{"formula": "interstitial Nb in amorphous Ni50Ta50", "case": "largest interstitial voids as initial sites, relaxed, arithmetic mean over sites", "xc": "DFT-r2SCAN", "remark": "not checked against measurements; a learned potential made the glass", "E_sol (ref. bulk Nb) [eV]": 0.61}
{"formula": "ZrO2 (polar orthorhombic, Pca2_1) co-doped with La on 6.25% and Sc on 6.25% of cation sites, with charge-compensating vacancies on 3.12% of the O sublattice", "case": "fully relaxed, single Zr28La2Sc2O62 SQS", "xc": "DFT-r2SCAN", "remark": "not checked against measurements; a more distorted form of the stress-free polar phase is lower", "lattice parameter a [Å]": 5.301, "lattice parameter b [Å]": 5.099, "c lattice parameter [Å]": 5.153}
{"formula": "GaN", "case": "iridium incorporated on the gallium sublattice, minimum-energy configuration at every charge state", "xc": "DFT-r2SCAN", "remark": "not checked against measurements", "P_min (q = 0), lowest principal value of the elastic dipole tensor Pij (P > 0 for expansion) [eV]": 1.9, "intermediate eigenvalue of the elastic dipole tensor in charge state 0 (positive for lattice expansion) [eV]": 6.5, "largest eigenvalue of the defect force-dipole tensor at charge 0 (positive when the defect expands the lattice) [eV]": 9.8}
{"formula": "amorphous In-Ga-Zn oxide (In:Ga:Zn = 1:1:4)", "case": "O atom (bonded to 4 Zn at 1.93 to 1.97 Å), defect-free, quenched sample 6", "xc": "r2SCAN with semicore states", "remark": "such values missed their lab check; a learned potential made the glass", "¹⁷O quadrupole coupling constant (C_Q) [MHz]": -2.49}
{"formula": "HfZrO4", "sg": "Pc", "case": "silicon–magnesium defect pair (Si_{Hf}–Mg_{Hf}), polar orthorhombic phase, Hf and Zr in alternate (001) planes, charge -1, spin 1/2, about C1 symmetry, nucleus: O with 2 Hf at 2.08 to 2.15 Å, 1 Zr at 2.20 Å and 1 O at 2.34 Å, 2.34 Å from the atom with the most spin", "xc": "DD-PBE0 on HSE06 geometries", "remark": "this charge is never the stable one", "¹⁷O hyperfine coupling (Axx + Ayy + Azz)/3 [MHz]": -39.4, "anisotropic part b of the ¹⁷O hyperfine interaction (A∥ = a_iso + 2b) [MHz]": -37.4, "¹⁷O CQ [MHz]": -2.30, "atomic spin population (Voronoi partitioning) [electrons]": 0.223}
{"formula": "the aqueous cleavage of the Si-O bond of Si(OH)2F-OSiH3 (a cluster model of SiO2) by HF", "case": "4 further explicit waters, etchant at 1 mol/L, an alternative to the lowest path found, associative path", "xc": "LC-ωPBE-D3(BJ)/SMD//B3LYP-D4", "remark": "this method missed its lab check", "ΔG‡(25 °C, largest rise from reactants or any earlier minimum) [kJ mol⁻¹]": 51.9}
{"formula": "borosilicate glass with four B to 15 Si (modelled as Si30B8O72)", "case": "one H2O molecule, at one cell's lowest site, centred 2.06 Å from the nearest atom of the undisturbed glass, closest contact O to B 1.70 Å", "xc": "rev-vdW-DF2 on r2SCAN+rVV10 geometries", "remark": "not checked against measurements; the glass is a bond-switching model", "dissolution energy (referenced to the free gas, negative if favorable) [eV]": -0.52}
{"formula": "bare, unpassivated (1-102) surface of the α polymorph of Al2O3", "case": "surface Al atom (bonded to 5 O, and to O of the adsorbate; 0.2 Å below the adsorbate-free surface's top heavy atom; Al-O 1.80 to 2.09 Å, Al-adsorbate O 1.85 Å) beside reacted acetylacetone (enol) (split into C5H7O2 (on Al) and H (on O)), surface coverage 0.82 nm⁻²", "xc": "PBEsol ΔSCF on r2SCAN+rVV10 geometries", "remark": "other products may be lower", "Al 2p3/2 relative binding energy (substrate line set to zero) [eV]": -0.07}
{"formula": "product complex of the vapor-phase ligand redistribution InH2F + BH3 → InH3 + BH2F", "case": "total electron spin 0", "xc": "PW6B95-D3(BJ)//ωB97X-D3(BJ)", "remark": "not checked against measurements", "298 K enthalpy referenced to the isolated reactants [kJ mol⁻¹]": -134.0}
{"formula": "monoclinic ZrO2", "case": "chlorine–carbon defect pair (Cl_{O}–C_{O}), charge -2, spin 1/2, on the O site with 4 Zr at a mean 2.21 Å and the O site with 3 Zr at a mean 2.09 Å, about C1 symmetry, nucleus: Zr with 7 O at 2.06 to 2.28 Å, 3.11 Å from the atom with the most spin", "xc": "DD-PBE0 on HSE06 geometries", "remark": "hardly checked against measurements for such a metal; much of the isotropic part may be the PAW potential's error; the isotropic part is numerically unsure by about 3 MHz; the orbital term is left out, and may be large; the isotropic part lacks core polarization", "isotropic ⁹¹Zr HFCC [MHz]": 32.3}
{"formula": "gas-phase ion-pair formation e⁻ + V(tBu)Cl3 → V(tBu)Cl2⁺ + Cl⁻ + e⁻", "xc": "B2GP-PLYP-D3(BJ)//ωB97X-D3(BJ)", "remark": "not checked against measurements; spin-contaminated", "0 K thermochemical limit for the reaction [eV]": 7.79}
{"formula": "CHCHC* → CHC* + CH* on Al-terminated Ni2Al3(10-11)", "xc": "harmonic transition-state theory on r2SCAN+rVV10//rev-vdW-DF2", "remark": "the same calculation in rev-vdW-DF2 missed its lab check on barriers; a much lower path may exist", "200 °C forward rate constant, log10(k/s⁻¹)": -1.5, "300 °C forward rate constant, log10(k/s⁻¹)": 1.0, "400 °C forward rate constant, log10(k/s⁻¹)": 2.8, "log10 of the reverse rate coefficient in s⁻¹ per surface site at 300 °C, for unit coverages of the reacting species": -4.2}
{"formula": "polar orthorhombic (Pca21) HfO2 with Y on 6.25% of the cation sites and Ta on 6.25% of the cation sites", "case": "(001) film at +2% biaxial strain, one quasi-random Hf28Y2Ta2O64 cell, uniform polarization reversal with the polar and spacer layers swapping roles", "xc": "HSE06 on r2SCAN+rVV10 geometries", "calculated E_gap (at the transition state) [eV]": 5.50}
{"formula": "amorphous In-Ga mixed oxide with a molar In-to-Ga ratio of 1:2", "case": "O atom (neighbours Ga at 1.81 Å (which has 4 O), Ga at 1.88 Å (5 O), In at 2.14 Å (6 O)), defect-free quenched configuration #6", "xc": "LAK ΔSCF on r2SCAN geometries", "remark": "not checked against measurements; a learned potential made the glass", "ΔBE(O 1s) relative to the O mean in the defect-free film [eV]": -0.38}
{"formula": "Ni2Si", "sg": "Pnma", "case": "zinc incorporated on the silicon sublattice", "xc": "RPBE on r2SCAN geometries", "remark": "not checked against measurements", "heat of solution of zinc (references: bulk Zn and bulk Si) [eV]": 0.78}
{"formula": "WN", "sg": "Pm-3m", "case": "Rh on W's site, rich limits set by the pure elements or spontaneous vacancies, ignoring other compounds", "xc": "optB86b-vdW on r2SCAN geometries", "remark": "not checked against measurements", "dissolution energy of Rh from bulk Rh (W-rich) [eV]": 2.13, "dissolution energy of Rh from bulk Rh (N-rich) [eV]": 1.04}
{"formula": "NiAl", "sg": "Pm-3m", "case": "H-O pair, with H interstitial and O substituting off-center for Ni,, CsCl-type, supercell with 108 lattice sites", "xc": "RPBE on rescaled r2SCAN geometries", "remark": "not checked against measurements; the lone H has another site of nearly the same energy; may include binding to the vacancy beside O; only an order of magnitude, with no vibrational entropy", "base-10 logarithm of the mass-action constant for pair formation at 100 °C (dilute solution, concentrations per host atom)": 4.6, "base-10 logarithm of the mass-action constant for pair formation at 400 °C (dilute solution, concentrations per host atom)": 2.6}
{"formula": "amorphous Ga-Zn mixed oxide with a molar Ga-to-Zn ratio of 1:5", "case": "Zn atom (bonded to 4 O; 3.34 Å from the defect) at interstitial H (charge -1; as H on metal; nearest metals Zn at 1.7 Å, Zn at 2.0 Å, Zn at 2.4 Å, Zn at 2.5 Å and Zn at 2.9 Å)", "xc": "DFT-r2SCAN", "remark": "not checked against measurements; a learned potential made the glass; usually not the lowest form at this charge; without the cell's charged background, about 0.2 eV higher per unit of positive charge; with the core hole its sign may differ", "Zn 1s binding energy shift without final-state effects, relative to the Zn average in the defect-free film [eV]": 0.05, "initial-state Zn 1s core-level binding energy shift relative to the same atom in the defect-free structure [eV]": 0.04}
{"formula": "hexagonal BN", "case": "hydrogen at an interstitial site, net magnetization 1 μB (q = 0), 0 μB (q = -1)", "xc": "HISS", "remark": "one charge is never the lowest (negative U)", "offset ΔQ of the potential energy curve minima for charge states 0 and -1 [amu^½ Å]": 1.60, "maximum ionic displacement between the 0 and -1 charge states [Å]": 0.21}
{"formula": "BaZrO3 perovskite with 2 Na on Ba sites and 1 oxygen vacancy per 8 f.u.", "case": "lowest-energy atomic arrangement found, Pmm2 after optimization at zero stress", "xc": "DFT (LDA)", "remark": "not checked against measurements; its symmetry isn't settled", "calculated E_gap [eV]": 2.67}
{"formula": "amorphous multicomponent oxide with In, Ga and Zn cations in a mole ratio of 10:1:1", "case": "O atom (of those within 4 Å) whose 1s level changes most at an O vacancy (charge 0)", "xc": "LAK with a full core hole on r2SCAN geometries", "remark": "such values missed their lab check; a learned potential made the glass; some sites may ionize in a larger cell; some sites aren't minima in HSE06; some sites include a lasting rearrangement of the glass", "O K-edge onset shift relative to the same atom without the defect, averaged over the 4 sites bonded to 2 In and 1 Ga [eV]": -0.51, "O K-edge XAS onset shift versus the same atom in the defect-free cell, averaged over 6 sites with 3 In neighbours [eV]": -0.44, "O K-edge XAS onset shift versus the same atom in the defect-free cell, averaged over 8 sites with 4 In neighbours [eV]": -0.46, "shift of the intensity-weighted mean energy of the oxygen K-edge absorption from the same atom's defect-free value, averaged across 26 sites [eV]": -0.11, "minimum signed shift among 26 sites of the O K-edge NEXAFS centroid from that of the same atom in the defect-free cell [eV]": -0.63, "ΔE_centroid (O K-edge XAS, same atom with defect minus without, max over 26 sites) [eV]": 0.42}
{"formula": "amorphous In-Ga mixed oxide with a molar In-to-Ga ratio of 1:5", "case": "O atom (bonded to 3 Ga; 3.15 Å from the defect) at an O vacancy with two H 3.9 and 4.1 Å away (charge 0; as two H on metals; the missing O was bonded to 3 Ga; the metals nearest to the vacant site are Ga at 2.1 Å, Ga at 2.1 Å, Ga at 2.8 Å, Ga at 2.9 Å and Ga at 2.9 Å)", "xc": "DFT-r2SCAN", "remark": "such values missed their lab check; a learned potential made the glass; includes a lasting rearrangement of the glass", "¹⁷O quadrupole coupling constant (C_Q) [MHz]": 5.08, "quadrupolar asymmetry parameter ηQ": 0.74}
{"formula": "bare (100) surface of TiN", "case": "ordered monolayer of the sulfonic acid C4H10O3S (R-SO3H → RSO3* + ½ H2, R = butyl)", "xc": "rev-vdW-DF2", "remark": "this kind of calculation missed its lab check", "energetically most favorable coverage on a per-molecule basis (out of 3.2, 3.74 and 4.48) [molecules/nm²]": 3.20}
{"formula": "interstitial Sb in amorphous AlN", "case": "defect charge 0, energetically preferred site of each cell, arithmetic mean over cells", "xc": "PBEsol on r2SCAN geometries", "remark": "not checked against measurements; a learned potential made the glass; charge or spin leaves the guest in some cells; the glass settled further in some cells", "E_sol (ref. bulk Sb) [eV]": 2.74, "solution energy with a gas-phase Sb atom as reference [eV]": -0.36}
{"formula": "interstitial O near the interface of HfO2/SiO2 on Si(110)", "case": "0.7 Å into the amorphous SiO2 from interface 1, the upper (110) face of Si against SiO2, bonded to 2 Si at charge 0, bonded to 2 Si at charge -2", "xc": "TASK", "remark": "one site in one model; one charge is only metastable; its rebonding leaves an atom further out short of a bond; the defect moves or rebonds away from this site; its depth differs with its charge; the same calculation in HSE06 missed its lab check", "Fermi energy relative to the Si VBM at which charge states 0 and -1 are equally stable [eV]": 4.07, "Fermi energy relative to the Si VBM at which charge states 0 and -2 are equally stable [eV]": 2.53}
{"formula": "gas-phase oxidative addition Rh(MeCp) + PH3 → RhH(MeCp)(PH2)", "xc": "ωB97X-D3(BJ)", "reaction entropy change ΔS at 298 K and a pressure of 1 bar [J/(mol K)]": -162.9, "zero-point energy correction to the reaction enthalpy [kJ mol⁻¹]": 9.2}
{"formula": "vapor-phase protonolysis of Sn(N(CH3)2)4 with N2H4, yielding Sn(N(CH3)2)3(NH2NH) + HN(CH3)2", "xc": "r2SCAN-D4//ωB97X-D3(BJ)", "remark": "the same calculation in ωB97M-V missed its lab check on activation energies", "enthalpy of activation at 298 K (singlet pathway, from separated reactants) [kJ mol⁻¹]": 11.9}
{"formula": "dissociation step Ni(CO)4(a) → Ni(CO)3(a) + CO(a) on the Si-terminated NiSi2(111) slab with extra Si preadsorbed at an areal density of 15.6 nm⁻²", "case": "A = 1.15 nm²", "xc": "optB88-vdW//rev-vdW-DF2", "remark": "the same calculation in rev-vdW-DF2 missed its lab check on clean surfaces' barriers; it binds differently on the clean surface", "ΔΔE_TS (covered − clean, each vs. gas phase) [eV]": 0.22}
{"formula": "OsSi", "sg": "Pm-3m", "case": "isolated 0.73 nm thick (100) slab, 5-layer slab, Si-terminated on both sides", "xc": "DFT-r2SCAN", "remark": "a lower magnetic state may have been missed; magnetic here, unlike the bulk, perhaps spuriously; functionals differ widely on its moments; another spin state competes", "electronic density of states at the Fermi energy, N(EF) [states/(eV atom)]": 0.367}
{"formula": "pristine (010) surface of β-Ga2O3", "case": "ordered monolayer of the alcohol C8H18O (R-OH → RO* + H*, R = octyl, H* on a surface anion), 2.91 molecules/nm², 2 per cell", "xc": "BEEF-vdW on rev-vdW-DF2 geometries", "remark": "not checked against measurements; the uncoated surface has a lower, rebuilt form; includes a rearrangement of the surface", "monolayer formation energy per molecule from the uncoated substrate and the vapor (negative values favorable) [eV]": -2.18}
{"formula": "interstitial H near the interface of orthorhombic HfO2(100) on amorphous Al2O3", "case": "3.5 Å into the amorphous Al2O3 from interface 1, bonded to 1 O at charge +1, bonded to 2 Al at charge -1", "xc": "DFT-HSE06", "remark": "one site in one model; its depth differs with its charge", "net magnetic moment (spin only) in charge state +1 [μB]": 0.00, "shortest bond length of the H atom, to O, charge state +1 [Å]": 0.970, "IAO charge on the hydrogen atom (q = +1) [e]": 0.38}
{"formula": "clean 2×2 adatom–rest-atom reconstructed Si(111)", "case": "cell area 1.53 nm²", "xc": "r2SCAN+rVV10", "valence-band maximum (VBM) of the upper half-slab on the absolute vacuum scale [eV]": -5.07, "conduction band minimum of the slab's upper half relative to vacuum [eV]": -4.35}